Calculated properties

| compound | system | theory | remark | result |
|---|---|---|---|---|
| a-HfO$_{2}$ with a surface OH coverage of 6.7 per nm² | reaction O-H* + Hf(NMe2)4 → O-Hf(NMe2)3* + HNMe2 (Hf(NMe2)4 = tetrakis(dimethylamido)hafnium) at a full inhibitor layer of 1,2-ethanedithiol (bound by ethanedithiol + OH* → C2H5S2* + H2O; 3.3 per nm²), less one molecule per cell,, simulation cell cross-section 1.19 nm² | rev-vdW-DF2//r2SCAN+rVV10 | not checked against measurements; one patch of a glass that a learned potential made | reaction energy (from the separated reactants to the adsorbed products) -1.24 eV; reaction energy (from the separated reactants to the separated products) -1.26 eV |
| wurtzite CoO(0001) with 5.7 bridging OH per nm² (a model of cobalt's native oxide) | reaction O-H* + Ru(PhEt)(Et-chd) → O-Ru(PhEt)(Et-chd·H)* (Ru(PhEt)(Et-chd) = (1-ethyl-1,4-cyclohexadiene)(ethylbenzene)ruthenium), 1.40 nm² cell | r2SCAN+rVV10 | not checked against measurements | reaction energy (from the separated reactants to the adsorbed products) -0.59 eV |
| a-InGaZnO$_{4}$ with a surface OH coverage of 6.9 per nm² | reaction O-H* + HfCp(NMe2)3 → O-Hf(NMe2)3* + CpH (HfCp(NMe2)3 = (cyclopentadienyl)tris(dimethylamido)hafnium), simulation cell cross-section 1.16 nm² | rev-vdW-DF2//r2SCAN+rVV10 | not checked against measurements; one patch of a glass that a learned potential made; the slab has a lower form | reaction energy (from the separated reactants to the adsorbed products) -1.92 eV; reaction energy (from the separated reactants to the separated products) -1.73 eV; reaction energy (from the separated reactants to the separated products, with the surface annealed) -1.98 eV; desorption energy of the gaseous product 0.19 eV |
| a-SiO$_{2}$ with a surface OH coverage of 4.1 per nm² | reaction [C8H17O3P]H* + Hf(NMe2)4 → [C8H17O3P]Hf(NMe2)3* + HNMe2 (Hf(NMe2)4 = tetrakis(dimethylamido)hafnium) at a full inhibitor layer of octylphosphonic acid (bound by OctPO3H2 + OH* → PC8H18O3* + H2O; 4.1 per nm²), less one molecule per cell,, simulation cell cross-section 1.45 nm² | HSE06-D3(BJ)//r2SCAN+rVV10 | not checked against measurements; one patch of a glass that a learned potential made; the reference layer relaxed to a lower form; the slab has a lower form | reaction energy (from the separated reactants to the adsorbed products) -1.31 eV |
| bare TiN(100) | reaction Co(CO)3(NO) → O* + C3CoNO3* at a full inhibitor layer of butanethiol (bound by BuSH → C4H9S* + ½ H2; 5.6 per nm²), 1.78 nm² cell | optB88-vdW//r2SCAN+rVV10 | not checked against measurements; the inhibitors move aside, over an unknown barrier; the reference layer relaxed to a lower form | reaction energy (from the separated reactants to the adsorbed products) 0.75 eV |
| bare Ru(0001) | reaction MeSO3H → O3SMe* + H* (by O-H scission; MeSO3H = methanesulfonic acid), 1.01 nm² cell | RPBE//r2SCAN+rVV10 | not checked against measurements | reaction energy (from the separated reactants to the adsorbed products) -1.10 eV |
| β-phase Si$_{3}$N$_{4}$ (0001) facet with areal densities [Cl] = 6.0 nm⁻² and [NH] = 6.0 nm⁻² | reaction Ru(dmbd)(CO)3 → Ru(dmbd)(CO)2* + CO (Ru(dmbd)(CO)3 = tricarbonyl(2,3-dimethylbutadiene)ruthenium), simulation cell cross-section 1.50 nm² | rev-vdW-DF2//r2SCAN+rVV10 | not checked against measurements | reaction energy (from the separated reactants to the adsorbed products) 1.15 eV; reaction energy (from the separated reactants to the separated products) 1.24 eV; desorption energy of the gaseous product 0.09 eV |
| Si(100) (2×1) reconstructed surface with every dimer atom capped by one H | reaction Ru(acac)2(CO)2 → RuC12H14O6* (in which the surface's Si-Si bond parts; Ru(acac)2(CO)2 = bis(acetylacetonato)dicarbonylruthenium), simulation cell cross-section 2.36 nm² | ωB97M-V//r2SCAN+rVV10 | not checked against measurements | reaction energy (from the separated reactants to the adsorbed products) -0.06 eV |
| bare a-Al$_{2}$O$_{3}$ | reaction [C6H5N]H* + Ru(EtCp)2 → [C6H5N]Ru(EtCp)* + EtCpH (Ru(EtCp)2 = bis(ethylcyclopentadienyl)ruthenium) at a full inhibitor layer of aniline (bound by aniline → C6H6N* + H*; 2.7 per nm²), simulation cell cross-section 1.11 nm² | rev-vdW-DF2//r2SCAN+rVV10 | not checked against measurements; one patch of a glass that a learned potential made | reaction energy (from the separated reactants to the adsorbed products) 1.22 eV |
| bare W(110) | reaction Hf(MeCp)2Me2 → C14H19Hf* + H* (by C-H scission; Hf(MeCp)2Me2 = dimethylbis(methylcyclopentadienyl)hafnium) at a full inhibitor layer of butanethiol (bound by BuSH → C4H9S* + ½ H2; 6.1 per nm²), less one molecule per cell,, 1.48 nm² cell | optB88-vdW//r2SCAN+rVV10 | not checked against measurements; a product has no bond to the surface, and might desorb; the reference layer relaxed to a lower form | reaction energy (from the separated reactants to the adsorbed products) 0.36 eV |
| bare Ta(110) | reaction MoF6 → MoF4* + F* + F* (in which further bonds part too), 1.23 nm² cell | r2SCAN+rVV10 | not checked against measurements; other bonds change too | reaction energy (from the separated reactants to the adsorbed products) -8.30 eV |
| Cu(111) (clean surface) | reaction HfCl4 → HfCl3* + Cl* at a full inhibitor layer of diethyl disulfide (bound by Et2S2 → 2 C2H5S*; 2.7 per nm²), simulation cell cross-section 1.48 nm² | rev-vdW-DF2//r2SCAN+rVV10 | not checked against measurements; the inhibitors move aside, over an unknown barrier | reaction energy (from the separated reactants to the adsorbed products) -0.14 eV |
| hydroxylated rutile SnO2(110), with 4.7 terminal OH and 4.7 bridging OH per nm² | reaction O-H* + Hf(NMe2)4 → O-Hf(NMe2)3* + HNMe2 (Hf(NMe2)4 = tetrakis(dimethylamido)hafnium), 1.29 nm² cell | r2SCAN+rVV10 | not checked against measurements; includes a surface proton's move; sensitive to the slab's thickness | reaction energy (from the separated reactants to the adsorbed products) -2.20 eV; reaction energy (from the separated reactants to the separated products) -1.89 eV; desorption energy of the gaseous product 0.31 eV |
| Pt(111) (clean surface) | reaction Ru(acac)2(CO)2 → Ru(acac)(CO)2* + acac* (Ru(acac)2(CO)2 = bis(acetylacetonato)dicarbonylruthenium), simulation cell cross-section 1.67 nm² | optB88-vdW//r2SCAN+rVV10 | not checked against measurements; its electronic state is in doubt | reaction energy (from the separated reactants to the adsorbed products) -2.31 eV |
| GaN(0001) with θ(OH) = 0.75 and θ(H$_{2}$O) = 0.25 per top-layer Ga atom | reaction O-H* + MoCl5 → O-MoCl4* + HCl, simulation cell cross-section 1.05 nm² | optB88-vdW//r2SCAN+rVV10 | not checked against measurements; other bonds change too; the polar slab has an unscreened field; the slab has a lower form | reaction energy (from the separated reactants to the adsorbed products) -1.13 eV; reaction energy (from the separated reactants to the separated products) -0.82 eV; desorption energy of the gaseous product 0.30 eV |
| O-precovered Mo(110) (θ = 0.5 ML, threefold hollows, 2×1 structure) | reaction MoO2Cl2 → MoO2Cl* + Cl* at a full inhibitor layer of butanethiol (bound by BuSH → C4H9S* + ½ H2; 5.0 per nm²), simulation cell cross-section 1.82 nm² | rev-vdW-DF2//r2SCAN+rVV10 | not checked against measurements; the inhibitors move aside, over an unknown barrier | reaction energy (from the separated reactants to the adsorbed products) 0.22 eV |